Simulation summary

Within PBE0-D3(BJ)//ωB97X-D3(BJ), gaseous Ga(acac)2⁻ (singlet, rearranged, anion of: bis(acetylacetonato)gallium) is found to have an electronic energy of the triplet relative to the singlet of 0.59 eV. Within r²SCAN-D4//ωB97X-D3(BJ), gaseous P(NMe2) (name: (dimethylamido)phosphorus) is found to have an electronic energy of the triplet relative to the singlet of 0.02 eV. gaseous P(vinyl) (name: vinylphosphorus) was studied in r²SCAN-D4//ωB97X-D3(BJ), where its electronic energy of the triplet relative to the singlet equals 0.18 eV. Within ωB97M-V//ωB97X-D3(BJ), gaseous Zr(MeCp)2Me⁻ (singlet, anion of: methylbis(methylcyclopentadienyl)zirconium) (remark: a ground state's spin is unsure) is found to have an electronic energy of the triplet relative to the singlet of 0.13 eV. gaseous TaFCl3⁻ (singlet, anion of: trichlorofluorotantalum) was studied in B2GP-PLYP-D3(BJ)//ωB97X-D3(BJ), where its electronic energy of the triplet relative to the singlet equals 0.28 eV. Within ωB97M-V//ωB97X-D3(BJ), gaseous Y(MeCp) (name: (methylcyclopentadienyl)yttrium) (remark: a ground state's spin is unsure) is found to have an electronic energy of the triplet relative to the singlet of 0.52 eV. gaseous CMe2 (name: dimethylcarbon) was studied in B2GP-PLYP-D3(BJ)//ωB97X-D3(BJ) (remark: a ground state's spin is unsure), where its electronic energy of the triplet relative to the singlet equals 0.00 eV. gaseous TeOBr⁻ (singlet, anion of: bromooxotellurium) was studied in PBE0-D3(BJ)//ωB97X-D3(BJ) (remark: a ground state's spin is unsure), where its electronic energy of the triplet relative to the singlet equals 0.00 eV.